Computed values

Compound & System & Theory & Remark & Initial-state O 1s binding-energy shift (relative to its element's mean in the defect-free film) [eV] & Initial-state O 1s binding-energy shift (relative to the same atom without the defect) [eV] \\
\hline
amorphous In-Zn oxide (In:Zn = 1:5) & O atom (neighbours Zn at 1.91 Å (which has 4 O), In at 2.11 Å (5 O), In at 2.14 Å (5 O); 2.6 Å from the defect) at an O vacancy holding two H (charge 0; as two H on metals; the missing O was bonded to 4 Zn; nearest metals Zn at 1.7 Å, Zn at 2.0 Å, Zn at 2.1 Å, Zn at 2.6 Å and In at 3.1 Å) & r2SCAN & not checked against measurements; a learned potential made the glass; with the core hole its sign may differ & 0.29 & -0.28 \\
amorphous oxide with a metal composition of In:Ga:Zn = 1:3:6 & O atom (bonded to 1 Ga and 3 Zn; 3.25 Å from the defect) at an O vacancy holding one H (charge +1; as H on metal; the missing O was bonded to 4 Zn; nearest metals Zn at 1.8 Å, Zn at 2.1 Å, Zn at 2.7 Å, Zn at 2.8 Å and Ga at 3.5 Å) & r2SCAN & not checked against measurements; a learned potential made the glass; without the cell's charged background, about 0.2 eV higher per unit of positive charge; with the core hole its sign may differ & -0.23 & 0.27 \\
amorphous In-Zn-O with In:Zn = 1:3 & O atom (bonded to 1 In and 3 Zn; 2.56 Å from the defect) at an O vacancy holding one H (charge -1; as H on metal; the missing O was bonded to 1 In and 3 Zn; nearest metals In at 1.7 Å, Zn at 1.9 Å, Zn at 2.0 Å, Zn at 2.2 Å and Zn at 3.1 Å) & r2SCAN & not checked against measurements; a learned potential made the glass; it may ionize in a larger cell; metals trap two of the electrons, and in HSE06 such forms are almost never as stable as charge +1; without the cell's charged background, about 0.2 eV higher per unit of positive charge; with the core hole its sign may differ & -0.11 & 0.00 \\
InGaZnO$_4$ in the amorphous state & O atom (bonded to 1 In, 1 Ga and 3 Zn; 2.65 Å from the defect) at an O vacancy holding one H (charge -1; as H on metal; the missing O was bonded to 1 Ga and 3 Zn; nearest metals Zn at 1.6 Å, Zn at 1.8 Å, Ga at 1.9 Å, Zn at 2.0 Å and In at 3.4 Å) & r2SCAN & not checked against measurements; a learned potential made the glass; metals trap two of the electrons, and in HSE06 such forms are almost never as stable as charge +1; without the cell's charged background, about 0.2 eV higher per unit of positive charge; with the core hole its sign may differ & 0.00 & -0.22 \\
amorphous oxide with a metal composition of In:Ga:Zn = 2:3:1 & O atom (bonded to 3 Ga; 2.24 Å from the defect) at an O vacancy holding one H (charge +1; as H on metal; the missing O was bonded to 1 In and 2 Ga; nearest metals Ga at 1.6 Å, In at 2.5 Å, Ga at 2.8 Å, Ga at 2.8 Å and In at 3.2 Å) & r2SCAN & not checked against measurements; a learned potential made the glass; includes a lasting rearrangement of the glass; without the cell's charged background, about 0.2 eV higher per unit of positive charge; with the core hole its sign may differ & 0.62 & 0.43 \\
amorphous In-Zn oxide (In:Zn = 2:1) & O atom (bonded to 4 In; 2.76 Å from the defect) at interstitial H (charge -1; as H on metal; nearest metals Zn at 1.7 Å, In at 2.0 Å, Zn at 2.5 Å, In at 3.1 Å and In at 3.3 Å) & r2SCAN & not checked against measurements; a learned potential made the glass; usually not the lowest form at this charge; includes a lasting rearrangement of the glass; without the cell's charged background, about 0.2 eV higher per unit of positive charge; with the core hole its sign may differ & 0.48 & -0.21 \\
amorphous Ga-Zn-O with Ga:Zn = 2:1 & O atom (bonded to 3 Ga; 2.60 Å from the defect) at interstitial H (charge -1; as H on metal; nearest metals Zn at 1.7 Å, Ga at 1.7 Å, Ga at 3.2 Å, Ga at 3.3 Å and Ga at 3.4 Å) & r2SCAN & not checked against measurements; a learned potential made the glass; usually not the lowest form at this charge; includes a lasting rearrangement of the glass; without the cell's charged background, about 0.2 eV higher per unit of positive charge; with the core hole its sign may differ & 0.21 & 0.22 \\
amorphous In-Zn-O with In:Zn = 5:1 & O atom (bonded to 3 In; to 4 In without the defect; 3.89 Å from the defect) at interstitial H (charge +1; as a hydroxyl; nearest metals Zn at 2.4 Å, In at 2.6 Å, In at 2.7 Å, In at 2.8 Å and Zn at 2.8 Å) & r2SCAN & not checked against measurements; a learned potential made the glass; without the cell's charged background, about 0.2 eV higher per unit of positive charge; with the core hole its sign may differ & -0.33 & -0.07 \\
amorphous In-Ga-O with In:Ga = 1:5 & O atom (bonded to 1 In and 2 Ga; 3.45 Å from the defect) at an O vacancy holding one H (charge +1; as H on metal; the missing O was bonded to 1 In and 2 Ga; nearest metals Ga at 1.7 Å, In at 2.1 Å, Ga at 2.3 Å, Ga at 3.2 Å and Ga at 3.4 Å) & r2SCAN & not checked against measurements; a learned potential made the glass; without the cell's charged background, about 0.2 eV higher per unit of positive charge; with the core hole its sign may differ & 0.17 & 0.04 \\
amorphous oxide with a metal composition of In:Ga:Zn = 5:1:6 & O atom (bonded to 2 In and 1 Zn; 3.76 Å from the defect) at an O vacancy (charge 0; the missing O was bonded to 3 In and 1 Zn; nearest metals Zn at 1.6 Å, In at 2.1 Å, In at 2.3 Å, In at 2.8 Å and In at 2.9 Å) & r2SCAN & not checked against measurements; a learned potential made the glass; with the core hole its sign may differ & -0.42 & -0.02 \\
amorphous oxide with a metal composition of In:Ga:Zn = 3:2:1 & O atom (bonded to 3 Ga; 3.56 Å from the defect) at an O vacancy (charge 0; the missing O was bonded to 3 In; nearest metals In at 1.7 Å, In at 2.0 Å, In at 2.3 Å, Ga at 3.0 Å and Ga at 3.5 Å) & r2SCAN & not checked against measurements; a learned potential made the glass; with the core hole its sign may differ & 0.76 & -0.01 \\